Task: estimate the r²SCAN result for CaY2Al6 (space group P6/mmm).
Answer: electrons per atom (filled shells, Y 4d) 2.3, band centre from the Fermi level (filled shells, Y 4d) -2.05 eV, electrons per atom (filled shells, Al 3p) 2.3 and band centre from the Fermi level (filled shells, Al 3p) -2.67 eV